First-principles data

Co(CO)3(NO)/Co(0001)
functional: rev-vdW-DF2
remark: a ligand is bound by another atom than usual; some starts fell apart, so it may be short-lived
d_min(Co_ads-Co_surf): 2.43 Å
nearest surface Co distance from adsorbate C: 1.95 Å
nearest surface Co distance from adsorbate O: 2.08 Å
nearest surface Co distance from adsorbate N: 1.83 Å
longest intra-adsorbate Co-C bond length: 1.89 Å
longest intra-adsorbate C-O bond length: 1.24 Å

zinc blende Al0.83Sc0.17N with In on 12.5% of the cation sites, stress-free, one quasi-random Al34Sc8In6N48 cell
functional: LDA
remark: the same calculation in HSE06 missed its lab check
calculated bandgap energy (counting any defect levels): 2.9 eV

initially clean RuAl(110) after adsorption of 4.0 O atoms per nm², removal of one surface atom as AlO(g), 1.00 nm² cell
functional: RPBE//r2SCAN+rVV10
remark: not checked against measurements; an upper bound; r2SCAN+rVV10's magnetism here may be an artefact; this coverage is unstable against its neighbours, or a lower structure was missed
E_removal (easiest site found, any ligands from the surface): 5.98 eV

sapphire (Al2O3), C_i defect, net spin 1 μB at charge +1 and 0 μB at charge 0, in a metastable form at charge +1
functional: HSE06
remark: one charge is never the lowest (negative U)
configuration coordinate displacement ΔQ for the +1/0 transition: 1.30 amu^½ Å
peak atomic displacement for the +1/0 charge-state pair: 0.10 Å